Computed values

Crystal; Space group; System; Functional; Remark; Result
intermetallic Ru5Rh; C2/m, no. 12; +2.4% biaxial strain in the (001) plane, other dimensions held; DFT (r2SCAN); doubtful; strain energy 35.26 meV atom⁻¹
MgCdHg2Se4; I-42m; +3% biaxial strain in the (110) plane; DFT-PBEsol; -; "strain energy 11.40 meV atom⁻¹; ⟨σ_∥⟩ (tension positive) 2.202 GPa"
ZnHgSSe; P3m1, no. 156; -4.5% biaxial strain in the (10-10) plane; vdW-DF-C09; -; "strain energy 22.83 meV atom⁻¹; ⟨σ_∥⟩ (tension positive) -3.513 GPa"
intermetallic Ta5Ga3; I4/mcm, no. 140; +1.6% biaxial strain in the (110) plane, other dimensions held; DFT (r2SCAN); doubtful; strain energy 11.38 meV atom⁻¹
orthorhombic silicon disulfide; -; -1% uniaxial strain along [001]; rev-vdW-DF2; -; "strain energy 1.066 meV atom⁻¹; uniaxial stress (tension positive) -1.262 GPa"
lead magnesium selenide (Pb3Mg2Se5); R-3m, no. 166; +2% biaxial strain in the (11-20) plane, other dimensions held; DFT-PBEsol; -; "strain energy 7.825 meV atom⁻¹; ⟨σ_∥⟩ (tension positive) 2.439 GPa"
intermetallic RbPbBi; P6_3mc, no. 186; +3% biaxial strain in the (11-20) plane, other dimensions held; DFT-PBEsol; -; "strain energy 8.705 meV atom⁻¹; ⟨σ_∥⟩ (tension positive) 1.077 GPa"
Ga3AlTeSe3; P3m1, no. 156; +0.5% biaxial strain in the (0001) plane; r2SCAN+D3(BJ); -; "strain energy 0.421 meV atom⁻¹; ⟨σ_∥⟩ (tension positive) 0.575 GPa"
scandium(III) sulfide; Fddd, no. 70; +1.6% uniaxial strain along [001], other dimensions held; SevenNet-l3i5 (machine-learned potential); -; "strain energy 1.875 meV atom⁻¹; uniaxial stress (tension positive) 1.722 GPa"
cadmium mercury sulfide (CdHg3S4); P-43m, no. 215; -1.5% biaxial strain in the (110) plane; DFT-PBEsol; -; "strain energy 3.091 meV atom⁻¹; ⟨σ_∥⟩ (tension positive) -1.246 GPa"
CsRbBrI; P4/mmm, no. 123; -1% uniaxial strain along [100]; optB88-vdW; -; "strain energy 0.084 meV atom⁻¹; uniaxial stress (tension positive) -0.053 GPa"
barium zirconium oxide (Ba6ZrO8); Fm-3m, no. 225; +6.75% shear strain between [110] and [001]; DFT-PBEsol; -; "strain energy 11.67 meV atom⁻¹; shear stress 2.732 GPa"
corundum-type V2O3; R-3c; +1% biaxial strain in the (11-20) plane, other dimensions held; MACE-MPA-0 (machine-learned potential); -; "strain energy 2.625 meV atom⁻¹; ⟨σ_∥⟩ (tension positive) 3.866 GPa"
α-carbon tetrafluoride; -; +1% biaxial strain in the (001) plane; r2SCAN+D3(BJ); -; "strain energy 0.110 meV atom⁻¹; ⟨σ_∥⟩ (tension positive) 0.147 GPa"
delafossite copper indium oxide; R-3m, no. 166; -1% uniaxial strain along [1-100]; DFT-PBEsol; -; "strain energy 0.714 meV atom⁻¹; uniaxial stress (tension positive) -1.294 GPa"
intermetallic CoAg6Al; P4/mmm, no. 123; +2.25% biaxial strain in the (001) plane, other dimensions held; EAM (force field); -; "strain energy 11.11 meV atom⁻¹; ⟨σ_∥⟩ (tension positive) 4.556 GPa"
Sn3Ge2Si7; Cm, no. 8; +1.2% uniaxial strain along [001]; PET-OMat-S (machine-learned potential); -; "strain energy 0.736 meV atom⁻¹; uniaxial stress (tension positive) 0.856 GPa"
Ti4CN3; Cmmm, no. 65; -0.8% uniaxial strain along [010]; PET-OMAD-S (machine-learned potential); -; "strain energy 1.032 meV atom⁻¹; uniaxial stress (tension positive) -4.469 GPa"
scandium zinc antimonide (Sc2ZnSb4); P-4m2, no. 115; +1.6% biaxial strain in the (001) plane, other dimensions held; DFT (r2SCAN); doubtful; strain energy 6.773 meV atom⁻¹
Sr6AsP2At3; C2/m; +1% uniaxial strain along [100]; DFT (r2SCAN); -; "strain energy 0.538 meV atom⁻¹; uniaxial stress (tension positive) 0.514 GPa"
In5GaAl2N2P6; Cm, no. 8; +2% uniaxial strain along [001]; DFT (r2SCAN); -; "strain energy 2.936 meV atom⁻¹; uniaxial stress (tension positive) 2.305 GPa"
YRu4Si6; I-42m; -1.5% uniaxial strain along [110]; MACE-MPA-0 (machine-learned potential); -; "strain energy 1.008 meV atom⁻¹; uniaxial stress (tension positive) -1.298 GPa"
VTi2Si3C6; P3m1, no. 156; -1% uniaxial strain along [11-20]; MACE-MPA-0 (machine-learned potential); -; "strain energy 0.796 meV atom⁻¹; uniaxial stress (tension positive) -2.205 GPa"
HgCd3Zn4Te8; R3m; +2.4% shear strain between [0001] and [1-100]; Stillinger-Weber (force field); -; "strain energy 0.891 meV atom⁻¹; shear stress 0.388 GPa"